First-principles data

Compound  Space group  Case  Method  Wavenumber of the lowest-lying optical phonon at the Brillouin zone centre (negative if imaginary) [1/cm]
Sr2MnSeO6  I4/m  on the lattice of Sr2MnTeO6  r2SCAN  -454.6